DFT results

r2SCAN gives SrCu<sub>2</sub>O<sub>2</sub> in I4<sub>1</sub>/amd, No. 141 (carriers: electrons, per-atom: 0.02) a superconducting temperature with 0.02 electrons per atom in r2SCAN of 0.0 K, a superconducting temperature by anisotropic theory with 0.02 electrons per atom in r2SCAN of 0.0 K, an electron-phonon coupling λ with 0.02 electrons per atom in r2SCAN of 0.26 and a logarithmic mean energy of the phonons that couple with 0.02 electrons per atom in r2SCAN of 17.0 meV.